According to r2SCAN, cubic Zr$_2$MoCd (Fm$\bar{3}$m, cubic) has a density of 8.12 g/cm3, a formation energy ΔE$_{cp}$ relative to the most competing phases of 114 meV/atom, an E$_{coh}$ of 4.54 eV atom⁻¹ and a density of states at the Fermi level of 0.92 per eV per atom. According to r2SCAN, the (012) surface of Co2Mn3O8 (Pmn21) (remark: may be polar) has a surface energy σ of 1.27 J/m^2. At the r2SCAN level, a (010)-oriented surface of triclinic CaRuO$_4$ (P$\bar{1}$, triclinic) shows a surface energy σ of 0.70 J/m^2. At the PBEsol level, a (103)-oriented surface of tetragonal Mg$_2$Ni$_2$H$_5$ (P4/mmm, tetragonal) (spin-restricted) shows an electron work function of 3.66 eV. At the r2SCAN level, C15 CaNi2 (Fd-3m) shows a density of 5.80 g/cm3, a formation energy ΔE$_{cp}$ relative to the most competing phases of -4 meV/atom, an E$_{coh}$ of 3.92 eV atom⁻¹ and a density of states at the Fermi level of 0.74 per eV per atom. At the HSE06 level, HfVF6 (Fm-3m) shows a largest atom-resolved magnetic moment of 2.29 Bohr magnetons, a magnetization of 0.00 T and a FM stabilisation energy against the most favourable competing order of -1 meV per magnetic atom. According to r2SCAN, orthorhombic Ti$_2$ZnN (Cmcm, orthorhombic) has a heat of formation of -1.17 eV atom⁻¹. At the r2SCAN level, cubic Fe$_5$Al$_8$ (I$\bar{4}$3m, cubic) shows a largest atom-resolved magnetic moment of 2.39 Bohr magnetons, a magnetization of 0.00 T, a spin polarization ratio at the Fermi energy (absolute value) of 0.00 % and a FM stabilisation energy against the most favourable competing order of -31.1 meV per magnetic atom. At the r2SCAN level, a (10$\bar{1}$3)-oriented surface of hexagonal Mg$_2$Ni (spin-restricted) shows a surface energy σ of 1.25 J/m^2. According to AMSET (on r2SCAN's bands), triclinic Li$_2$Mo$_3$S$_4$ (P1, triclinic) has a μ$_n$ in the cell of 30.1 cm²/(V s) and a hole mobility in the cell of 9.9 cm²/(V s). At the r2SCAN+U level, BaSrNiWO6 (F-43m) shows a calculated direct band gap of 3.74 eV. According to r2SCAN, a (10$\bar{1}$3)-oriented surface of hexagonal Ti$_2$Mn$_3$Si (P6$_3$/mmc, hexagonal) has a surface energy σ of 2.29 J/m^2.